DFT results

Compound; System; Method; Remark; d(N_mol···C_inh), shortest [Å]; Height of the precursor Mo atom above the topmost heavy atom of the undisturbed layer [Å]; Q_Bader(adsorbate) [e]
amorphous Si₃N₄ film surface with NH₂ and NH site densities of 4.3 and 4.3 nm⁻², respectively; "bis(tert-butylimido)bis(dimethylamido)molybdenum adsorbed on a full inhibitor layer of acetic acid (bound by AcOH + NH2* → C2H3O2* + NH3; 4.3 per nm²), supercell area of 1.16 nm²"; r2SCAN+rVV10; "crowded by its periodic images; one patch of a glass that a learned potential made; the slab has a lower form"; 2.94; 1.8; 0.05